Simulation summary

PBEsol on HSE06 geometries predicts that a rhodium-for-silicon substitution (RhSi) in 4H-SiC (4H polytype, charge -2, spin 3/2, on the hexagonal site of Si, about C3v symmetry, nucleus: Si with 4 C at 1.82 to 1.90 Å, 3.07 Å from the atom with the most spin, mean of 6 alike) (remark: the isotropic part lacks core polarization) has an isotropic ²⁹Si hyperfine coupling a of -4.09 MHz and an axial ²⁹Si hyperfine coupling b (A∥ = a + 2b) of 0.25 MHz.
PBEsol on HSE06 geometries predicts that a substitutional indium impurity next to a substitutional gold impurity (InSi–AuSi) in diamond cubic Si (space group Fd-3m, cubic) (charge +1, spin 1/2, about Cs symmetry, nucleus: Si with 3 Si at 2.33 to 2.35 Å and 1 In at 2.54 Å, 6.27 Å from the atom with the most spin) (remark: the isotropic part lacks core polarization) has an isotropic ²⁹Si hyperfine coupling a of -11.5 MHz and an axial ²⁹Si hyperfine coupling b (A∥ = a + 2b) of -6.76 MHz.